Simulation summary

Sr3GeSe4 (Pmn21, No. 31) by r2SCAN+rVV10 and r2SCAN => strongest infrared line 29 cm-1, strongest infrared line's intensity 274 km/mol, total infrared intensity 1744 km/mol, highest polar longitudinal frequency 217 cm-1
GaFeLa3S7 (P63, No. 173) by r2SCAN and HSE06 => strongest infrared line 188 cm-1, strongest infrared line's intensity 1427 km/mol, total infrared intensity 5840 km/mol, highest polar longitudinal frequency 392 cm-1